Calculated properties

Compound, Case, Functional, Remark, Initial-state O 1s core-level shift (CLS) from the mean O binding energy in the defect-free film [eV], Change in the atom's initial-state O 1s binding energy on introducing the defect [eV]
amorphous InGaZnO4 (a-InGaZnO4), "O atom (bonded to 2 Ga and 1 Zn; 2.79 Å from the defect) at an O vacancy holding one H (charge +1; as H on metal; the missing O was bonded to 3 In and 1 Ga; nearest metals In at 2.1 Å, In at 2.2 Å, Ga at 2.3 Å, In at 2.3 Å and Ga at 3.3 Å)", DFT-r2SCAN, "not checked against measurements; a learned potential made the glass; without the cell's charged background, about 0.2 eV higher per unit of positive charge; with the core hole its sign may differ", 0.34, -0.17